Computed values

DFT-r2SCAN run on cubic zirconium mononitride (space group Fm3̄m), added Os atom, on a N site, having kicked out the N atom finished: Bader charge on Os = -1.45 e, atomic magnetic moment of osmium = 0 μB, defect relaxation volume = 27.4 Å3, nearest Os–N separation = 1.96 Å, nearest Os–Zr separation = 2.40 Å
DFT-r2SCAN run on cubic nickel disilicide (space group Fm3̄m), vacancy-mediated Os diffusion, Ni-site substitutional–vacancy pair, vacancy also on the Ni site finished: Q_Bader(Os), lowest-energy state = -1.83 e, magnetic moment of Os in the lowest-energy state = 0 μB, defect relaxation volume in the ground state = -1.0 Å3, closest Os-Si contact in the lowest-energy structure = 2.42 Å
DFT-r2SCAN run on cubic ScAl (space group Pm3̄m), vacancy-mediated Os diffusion, starting from Os_Sc + V_Sc, lowest-energy pair with Os moved to the Al site finished: Bader atomic charge of osmium in the transition-state configuration = -3.81 e, m_Os at the TS = 0 μB, transition-state relaxation volume = -16.9 Å3, closest Os-Al contact in the saddle-point configuration = 2.58 Å, closest Os-Sc contact in the saddle-point configuration = 2.83 Å